Simulation summary

formula	space group	method	enthalpy of formation [eV atom⁻¹]
RbZr₂N₃	P3̄m1, #164	r²SCANh	-1.51
Sr₅Si₂BrF	I4/mcm, #140	r2SCAN meta-GGA	-1.33
NiRe₂O₆	P4₂/mnm, #136	r2SCAN meta-GGA	-1.57
ThRhAsO	P4/nmm	r2SCAN meta-GGA	-2.18
Ca₄Sc₃Ir₂O₄	I4/mmm, #139	r2SCAN meta-GGA	-2.29
NbVC₂	P6₃/mmc, #194	r2SCAN meta-GGA	-0.51
Ca₂Ru₃O₈	R3m, #160	r2SCAN meta-GGA	-1.83
FeAl5B3As8O32(AsO4)	C2	r²SCAN+U	-2.05
Al₂SnS₄	I422, #97	r2SCAN meta-GGA	-0.99
Y₁₁W₁₂SbO₄₈	Cm, #8	r²SCAN+U	-2.81
Hf₇Nb₄₂Ge₂₃	Pm, #6	r2SCAN meta-GGA	-0.52
PdAlTe2	P2/m	r²SCAN+rVV10	-0.43
Zr3Nb2MnGe3	Immm	r2SCAN meta-GGA	-0.71
wurtzite-derived magnesium germanium nitride	-	r2SCAN meta-GGA	-0.73
HfZrO4	C2/m	r2SCAN meta-GGA	-3.73
Na5AuO3	Ibam	r2SCAN meta-GGA	-1.25